| compound | system | method | remark | scatter (1σ) of the core-level Ga 2p binding-energy shift (over 7 sites where that is Ga) [eV] |
|---|---|---|---|---|
| amorphous InGaZnO4 (cooled at 3 K/ps) | nearest metal to an H on metal at an O vacancy holding one H (charge -1; with two electrons trapped on metals) | r2SCAN ΔSCF | not checked against measurements; a learned potential made the glass; most sites may ionize in a larger cell; some sites include a lasting rearrangement of the glass; most sites are probably less stable than at charge +1 | 0.29 |